First-principles data

TaNbS2Te2 (#156) by optB88-vdW → mean atomic volume 24.1 Å^3/atom
RbOs2O6 (Fd-3m), +1% biaxial strain in the (001) plane by WC → calculated band gap 0.00 eV [experimental value: unstrained RbOs2O6 (Fd-3m): band gap 0 eV (a metal, no gap)]
Sn2STe (Pm), +0.75% biaxial strain in the (010) plane by PBEsol → lattice parameter a 4.474 Å, unit-cell edge length b 4.212 Å, unit cell dimension c 6.251 Å, mass per unit volume 5.625 g cm⁻³, mean nearest-neighbour (NN) spacing 2.761 Å, shortest S nearest-neighbour distance 2.629 Å
LiEuErSe3 (#12) by PBE+U → heat of formation -2.03 eV/atom